Simulation summary

We ran WC on CdIn2SiO6 (R3, No. 146) and found that its formation energy is -1.79 eV/atom.
When V3S2 (I4/mmm) is calculated with rev-vdW-DF2, the formation energy is -0.84 eV/atom.
We ran SCAN+rVV10 on HfNb3C4 (hafnium niobium carbide) (Pm-3m, No. 221) and found that its formation energy is -0.78 eV/atom.
We ran r²SCAN+rVV10 on AgAlSnTe2S2 (C2) (remark: doubtful: it includes the strain energy of another functional's geometry) and found that its formation energy is -0.51 eV/atom.
When Rh2Ni2Mg3In (Fmmm) is calculated with MACE-MPA-0 (machine-learned potential), the formation energy is -0.36 eV/atom.
We ran DFT (PBEsol) on AuAg2Sn2Sb (gold silver tin antimonide) (R-3m, No. 166) and found that its formation energy is 0.19 eV/atom.
We ran DFT (PBEsol) on SrAgO2 (strontium silver oxide) (P4/mmm, No. 123) and found that its formation energy is -1.55 eV/atom.
We ran rMS-RPBEl on In5PSb4 (R3m) (remark: doubtful: it includes the strain energy of another functional's geometry) and found that its formation energy is -0.10 eV/atom.
We ran MACE-MPA-0 (machine-learned potential) on Zr2TaSiC4 (P3m1, No. 156) and found that its formation energy is -0.06 eV/atom.
When Hf3Fe2Ni (P4/mmm) is calculated with OFR2, the formation energy is -0.34 eV/atom.
When In3AlP2As2 (Amm2) is calculated with DFT (r2SCAN), the formation energy is -0.44 eV/atom.
When Ca3S2Te (P-3m1, No. 164) is calculated with DFT (PBEsol), the formation energy is -2.00 eV/atom.
We ran DFT (PBEsol) on Li4BaAs2 (lithium barium arsenide) (R-3m, No. 166) and found that its formation energy is -0.85 eV/atom.
We ran MS1 on the Zr-Rh-Pd-Al compound ZrRhPdAl (I-4m2, No. 119) (remark: doubtful: it includes the strain energy of another functional's geometry) and found that its formation energy is -0.95 eV/atom.
We ran vdW-DF-C09 on Cd4S2SeTe (I-42m, No. 121) and found that its formation energy is -0.55 eV/atom.
We ran hybrid DFT (HSE06) on the Ir-Pt-Cu compound IrPtCu2 (P4mm, No. 99) and found that its formation energy is 0.05 eV/atom.
When GaO (gallium oxide) (I4/mmm, No. 139) is calculated with PBEsol+D3, the formation energy is -1.60 eV/atom.
We ran SCAN on CaTiNiAs2 (calcium titanium nickel arsenide) (I-4m2, No. 119) (remark: doubtful: it includes the strain energy of another functional's geometry) and found that its formation energy is -0.92 eV/atom.
We ran optB88-vdW on GaSb3STe5 (R3m, No. 160) and found that its formation energy is -0.19 eV/atom.
We ran DFT (PBEsol) on Ta4CuAg3Al4 (P2/m) and found that its formation energy is -0.08 eV/atom.
When Pb4GeTe5 (I4/mmm, No. 139) is calculated with DFT (PBEsol), the formation energy is -0.29 eV/atom.
We ran DFT (r2SCAN) on the Mg-Zr compound Mg3Zr (P4/mmm, No. 123) and found that its formation energy is 0.00 eV/atom.
When CsRbK2BeAs2 (R3m, No. 160) is calculated with DFT (r2SCAN), the formation energy is -0.55 eV/atom.
When Ca2ZnNSb (P4/mmm, No. 123) is calculated with PET-MAD-S 1.6 (machine-learned potential), the formation energy is -0.91 eV/atom.